- PtPdTe2Se2 (Pc), (010) surface plane, film thickness 19.6 Å: PBEsol workfunction 4.60 eV
- WIr3, (100) film, about 9 Å thick ({0001} on the underlying hexagonal axes), with Co for the outermost Ir: HISS (remark: doubtful) workfunction 4.53 eV
- Au3Cu2Ge (P4/mmm), (110) surface, 8.8 Å film: HSE12+SOC workfunction 4.91 eV
- HfNb5C4 (C2/m), (100) surface plane, film thickness 13.2 Å: PBEsol workfunction 4.23 eV